InAs (Tl knock-on, strain −2.5%)
functional: our DFT code (PBE, frozen lattice)
displacement energy E_d: 9.73 eV
electron threshold energy for knock-on displacement: 579 keV
vacancy–interstitial pair formation energy: 6.27 eV
energy barrier to the displaced atom's return: 3.46 eV

Tl displaced from its lattice site in InSb
functional: our DFT code (PBE, frozen lattice)
displacement energy E_d: 6.09 eV
electron threshold energy for knock-on displacement: 406 keV
vacancy–interstitial pair formation energy: 4.26 eV
energy barrier to the displaced atom's return: 1.83 eV

Tl knocked out of GaAs at −0.5% strain
functional: VASP (LDA)
displacement energy E_d: 12.3 eV
electron threshold energy for knock-on displacement: 684 keV
vacancy–interstitial pair formation energy: 5.05 eV
relaxation volume ΔV per pair: -3.95 Å^3

GaN (Zn knock-on, strain +1.5%)
functional: VASP (LDA)
displacement energy E_d: 14.7 eV
electron threshold energy for knock-on displacement: 332 keV
energy barrier to the displaced atom's return: 0.559 eV
relaxation volume ΔV per pair: 12.8 Å^3

GaP (In knock-on, strain +1.5%)
functional: VASP (LDA)
displacement energy E_d: 11.9 eV
vacancy–interstitial pair formation energy: 5.81 eV
energy barrier to the displaced atom's return: 0.269 eV
relaxation volume ΔV per pair: -0.728 Å^3

GaAs (Ge knock-on, strain +1.5%)
functional: VASP (LDA)
displacement energy E_d: 8.23 eV
energy barrier to the displaced atom's return: 0.591 eV
relaxation volume ΔV per pair: 1.88 Å^3

InP (Tl knock-on, strain +2%)
functional: VASP (LDA)
displacement energy E_d: 9.22 eV
electron threshold energy for knock-on displacement: 556 keV
vacancy–interstitial pair formation energy: 4.75 eV
relaxation volume ΔV per pair: -3.76 Å^3

knock-on displacement of Ga in Si (ε = +1.5%)
functional: PBEsol Born-Oppenheimer dynamics
displacement energy E_d: 7.70 eV